Within PBE0, cubic cadmium(II) selenide (No. 216) (-3% (111) biaxial strain) is found to have a theoretical band gap of 1.83 eV. In experiments on unstrained CdSe (sphalerite, F-43m), the band gap is 1.7 eV (300 K, direct).
tetragonal Cu$_{8}$Co (No. 139) was studied in HSE06, where its formation energy from the elements equals 0.00 eV/atom.
Within HSE06, Li2AgIrCl6 (P-3m1) is found to have a lowest zone-center optical phonon frequency (negative if imaginary) of -54.40 cm-1.
Within MGGAC, LiBaAgVSe4 (I-4) is found to have an electronic density of states near the Fermi level (within about 0.2 eV) of 0.189 states/eV per atom, a spin polarization P close to the Fermi level of 99.80 % and a largest single-site spin moment (m$_{max}$) of 1.187 μB.
Within MACE-MPA-0 (machine-learned potential), trigonal Au$_{2}$Pt$_{2}$Mo (No. 164) (ε_[1$\bar{1}$00] = -1%, uniaxial) is found to have an average volume per atom of 16.5 Å³/atom.
Within r²SCAN, orthorhombic Li$_{2}$KSb (No. 59) is found to have a formation energy from the elements of -0.71 eV/atom.
tetragonal CuEuGe$_{3}$ (No. 107) was studied in PBEsol, where its lowest zone-center optical phonon frequency (negative if imaginary) equals 79.68 cm-1.
Within PET-OMat-S (machine-learned potential), tetragonal SnZr$_{8}$Ge$_{3}$ (No. 107) is found to have an average volume per atom of 21.0 Å³/atom.
Within PET-OMat-S (machine-learned potential), rhombohedral calcium hafnium oxide (CaHfO$_{3}$) (No. 148) is found to have an average volume per atom of 13.8 Å³/atom.
rhombohedral Tl$_{4}$CdSb$_{4}$S (No. 160) was studied in PET-MAD-S 1.6 (machine-learned potential), where its VRH shear modulus G equals 14.74 GPa, its Young's modulus E in the Hill approximation equals 39.47 GPa, its elastic stiffness c11 equals 64.70 GPa, its elastic stiffness c12 equals 31.02 GPa, its elastic stiffness c13 equals 26.27 GPa and its elastic stiffness c33 equals 71.22 GPa.
Within LDA, tetragonal ZnCu$_{3}$W$_{2}$ (No. 123) is found to have an electronic density of states near the Fermi level (within about 0.2 eV) of 0.521 states/eV per atom.
hexagonal Nb$_{5}$TiN$_{6}$ (No. 189) was studied in PBEsol, where its K$_{0}$ equals 333 GPa.
Within PBEsol, tetragonal Hg$_{2}$SrGe$_{2}$ (No. 139) (lattice parameters set to SrHg$_{2}$In$_{2}$ values) (remark: without LO-TO splitting) is found to have a highest Γ-point phonon frequency of 114 cm-1.
HfNb2V3N6 (P312) was studied in LDA, where its formation energy from the elements equals -1.40 eV/atom.
tetragonal Cu$_{2}$BeGeSe$_{4}$ (No. 121) was studied in PET-OMAD-S (machine-learned potential), where its lowest zone-center optical phonon frequency (negative if imaginary) equals 83.77 cm-1, its average κ$_{L}$ at room temperature equals 8.930 W/(m·K), its basal-plane (⊥ c) lattice thermal conductivity at room temperature equals 9.358 W/(m·K), its c-axis lattice thermal conductivity at room temperature equals 8.074 W/(m·K) and its direction-averaged lattice contribution to the thermal conductivity at room temperature with every element isotopically pure equals 9.154 W/(m·K).
orthorhombic ZnAg$_{2}$GeS$_{2}$Te$_{2}$ (No. 42) was studied in MS0 (remark: doubtful: it includes the strain energy of another functional's geometry), where its formation energy from the elements equals -0.20 eV/atom.